Calculated properties

With HSE06, we obtain for CuAlSiTe4 (space group #82) (-3% biaxial strain in the (001) plane) a lattice constant a of 5.915 angstrom, a c lattice constant of 11.59 angstrom, a ρ_calc of 5.152 g/cm³, a mean nearest-neighbor separation of 2.549 angstrom, a shortest Si–neighbor distance in the first coordination shell of 2.528 angstrom and a distance from silicon to the furthest atom in its first coordination sphere of 2.528 angstrom. When unstrained CuAlSiTe4 (tetragonal) is measured, the density is 4.86 g/cm³ (calculated from X-ray cell).
Calculations on CoNi3Ge2 (space group #99) with r2SCAN yield a mean atomic volume of 11.9 Å³/atom.
Calculations on WCo2Ni (space group P4/mmm) with PET-OMat-S (machine-learned potential) yield an incompressibility of 248 GPa.
Calculations on Cu4Ge2Se3S3 (space group Pmm2) (Pmm2 order with 56% unlike pairs) with PET-OMAD-S (machine-learned potential) yield an enthalpy of formation of -0.30 eV atom⁻¹.
Calculations on WMoIrCu (space group Pmm2) (+1% uniaxial strain along [010]) with r2SCAN yield a N(E) within ~0.2 eV of EF of 0.640 states/eV per atom, a mean Fermi velocity ⟨vF⟩ of 4.271 10⁵ m/s, a strain energy of 1.903 meV per atom and a σ_uniaxial (tensile > 0) of 4.238 GPa.
With SevenNet-l3i5 (machine-learned potential), we obtain for ScNbO4 (space group #65) (-1.6% uniaxial strain along [100]) a mean atomic volume of 12.2 Å³/atom.
With r2SCAN, we obtain for Ti3Ge2SiN8 (space group R3m) (on the lattice of Sn3Ge2SiN8) a calculated Eg of 0.00 eV.
Calculations on Zr2Al3 (space group #43) (-3% biaxial strain in the (001) plane) with PET-MAD-S 1.6 (machine-learned potential) yield a mean atomic volume of 17.8 Å³/atom.
Calculations on Pd2S (space group #194) with PBEsol yield a mean atomic volume of 15.4 Å³/atom.
With r2SCAN, we obtain for Ti3RuCoCu (space group #139) (-0.75% biaxial strain in the (001) plane) a N(E) within ~0.4 eV of EF of 0.760 states/eV per atom, a spin polarization ratio near the Fermi energy of 19.75 %, a maximum local spin moment of 1.388 μB, a strain energy of 1.185 meV per atom and an average in-plane normal stress (+ tensile, − compressive) of -1.642 GPa.
With PBEsol, we obtain for MnCoZrSi2 (space group #119) a lattice constant a of 3.732 angstrom, a c lattice constant of 9.765 angstrom, a ρ_calc of 6.380 g/cm³ and a mean nearest-neighbor separation of 2.384 angstrom.
Calculations on Ti2Ni3Si4 (space group #164) with r2SCAN yield a mean atomic volume of 14.0 Å³/atom.